Calculated properties

Ga6NiLa [No. 123]; r²SCAN; magnitude of CQ(Ni): 4.44 MHz; Ni NQR frequency ν_NQR (highest line): 2.22 MHz